Simulation summary

formula; space group; case; method; remark; defect formation energy [eV]
HfVCo₄ intermetallic; F4̄3m, #216; neutral Co vacancy, 24-atom simulation cell, with respect to the elemental phases; optB86b-vdW; doubtful: it includes the strain energy of another functional's geometry; 1.86
ZrTa2C3; C2/c; neutral Ta vacancy (site 1 of 2), 36-atom cell, from the pure elements; DFT-PBEsol; -; 5.75
Ta4Al3; P6/mmm; neutral N interstitial, 28-atom cell, Al-rich; optB88-vdW; doubtful: it includes the strain energy of another functional's geometry; -1.29
SnSi3; P-4m2; neutral Sn interstitial, 32-atom cell, Si-rich; rSCAN; doubtful: it includes the strain energy of another functional's geometry; 3.56
ordered Sn₀.₂₅Ge₀.₃₁₂₅Si₀.₄₃₇₅; P3m1, #156; neutral Ge vacancy (site 5 of 5), 48-atom simulation cell, with respect to the elemental phases; r2SCAN+rVV10; doubtful; 1.17
Bi₂S₂Se; -; neutral Bi vacancy in a sheet, 35-atom simulation cell, with respect to the elemental phases; DFT (r2SCAN); -; 4.14
thallium chromium lead oxide Tl₂Cr₂PbO₈; R3̄m, #166; neutral antisite Cr on the Tl sublattice, 26-atom simulation cell, with respect to the elemental phases; r2SCAN+rVV10; -; 0.89
titanium tin carbide Ti₃SnC; Cmcm, #63; neutral Sn vacancy, 30-atom simulation cell, with respect to the elemental phases; OFR2; doubtful: it includes the strain energy of another functional's geometry; 3.18
BaSrHgSn intermetallic; F4̄3m, #216; neutral antisite Ba on the Hg sublattice, 32-atom simulation cell, with respect to the elemental phases; r2SCAN+rVV10; -; 1.16
HfPdZn4; P6/mmm; neutral N interstitial, 36-atom cell, from the pure elements; DFT (LDA); doubtful: it includes the strain energy of another functional's geometry; -1.87
Ta2NbWCo8; P3m1; neutral Co vacancy (site 4 of 4), 36-atom cell, from the pure elements; DFT (r2SCAN); -; 1.96
Hf2TiMo3N6; P1; neutral Hf vacancy (site 2 of 2), 36-atom cell, from the pure elements; hybrid DFT (HSE06); doubtful: it includes the strain energy of another functional's geometry; 4.28
Ca2CrTaO6; C2/m; neutral Cr vacancy, 40-atom cell, from the pure elements; WC; "not the ground state; doubtful: it includes the strain energy of another functional's geometry"; 6.62
potassium copper selenide KCu₃Se₂; C2/m, #12; neutral native K interstitial, 36-atom simulation cell, with respect to the elemental phases; SCAN+rVV10; doubtful: it includes the strain energy of another functional's geometry; 1.50
strontium tin oxide SrSnO₃; C222₁, #20; neutral native O interstitial, 40-atom simulation cell, with respect to the elemental phases; SCAN+rVV10; doubtful: it includes the strain energy of another functional's geometry; 0.02
Sr₃Mg₂Au₄Ga₂ intermetallic; P3̄m1, #164; neutral Au vacancy (4-fold site), 33-atom simulation cell, with respect to the elemental phases; SevenNet-l3i5 (machine-learned potential); -; 1.61
gallium selenide Ga₃Se₄; P4̄3m, #215; neutral Se vacancy, 28-atom simulation cell, Se-rich chemical potentials; DFT-PBEsol; -; -0.38
Al₂InBN₄; P4̄2m, #111; neutral Al vacancy, 64-atom simulation cell, with respect to the elemental phases; PET-OMat-S+D3(BJ) (machine-learned potential); -; 7.18
Ge₃Si₆C; Imm2, #44; neutral Ge vacancy (site 3 of 3), 50-atom simulation cell, with respect to the elemental phases; DFT (r2SCAN); -; 2.30
Ca₃Au₉Sn₂ intermetallic; C2/m, #12; neutral Au vacancy (next to 4 Au and 4 Sn), 28-atom simulation cell, with respect to the elemental phases; SG4; doubtful: it includes the strain energy of another functional's geometry; 1.00
magnesium zinc telluride MgZn₆Te₇; R3m, #160; neutral antisite Te on the Zn sublattice (site 6 of 6), 42-atom simulation cell, with respect to the elemental phases; MACE-MPA-0 (machine-learned potential); -; 2.41
barium calcium zinc selenide BaCa₂ZnSe₄; Cmcm, #63; neutral antisite Ca on the Zn sublattice, 32-atom simulation cell, with respect to the elemental phases; DFT (r2SCAN); -; -1.45
strontium nickel silicide Sr₂NiSi₃; Pmm2, #25; neutral Si vacancy (next to 2 Ni and 1 Si), 24-atom simulation cell, with respect to the elemental phases; AM05; doubtful: it includes the strain energy of another functional's geometry; 2.36
ordered Hf₀.₅Ti₄.₅Ge₃; P312, #149; neutral antisite Hf on the Ti sublattice (site 1 of 4), 32-atom simulation cell, with respect to the elemental phases; r2SCAN+SOC; doubtful: it includes the strain energy of another functional's geometry; -0.12
FeCoNi₂ intermetallic; P3̄m1, #164; neutral Fe vacancy, 36-atom simulation cell, with respect to the elemental phases; MACE-MPA-0 (machine-learned potential); -; 1.56
Sr5InGe2; Fmmm; neutral In vacancy, 32-atom cell, from the pure elements; DFT-PBEsol; -; 1.12
ordered Hf₀.₅Ti₁.₅CN; P4/mmm, #123; neutral Ti vacancy (next to 2 C and 4 N), 32-atom simulation cell, with respect to the elemental phases; PET-OMat-S (machine-learned potential); -; 4.59
SrSc2In3; P4/mmm; neutral Sc-on-Sr antisite, 24-atom cell, from the pure elements; hybrid DFT (HSE06); doubtful: it includes the strain energy of another functional's geometry; 0.38
Ga₃BNAs₃; P1, #1; neutral antisite Ga on the As sublattice (next to 4 Ga), 32-atom simulation cell, with respect to the elemental phases; hybrid DFT (HSE06); doubtful: it includes the strain energy of another functional's geometry; 2.01
gold tin antimonide AuSnSb₂; I4̄2d, #122; neutral interstitial O atom, 32-atom simulation cell, with respect to the elemental phases; SevenNet-l3i5 (machine-learned potential); -; -1.51
LiNiSO4F; P-1; neutral O interstitial, 32-atom cell, from the pure elements; hybrid DFT (HSE06); -; 2.71
scandium iridium oxide Sc₂IrO₆; P4₂/mnm, #136; neutral interstitial F atom, 36-atom simulation cell, with respect to the elemental phases; SevenNet-l3i5 (machine-learned potential); -; -0.44